Calculated properties

According to ωB97M-V//ωB97X-D3(BJ), the gas-phase dissociation Rh(EtCp)(CO)2⁻ → Rh(CO)2 + EtCp⁻ (remark: not checked against measurements) has a dissociation energy (T = 0 K) of 2.49 eV.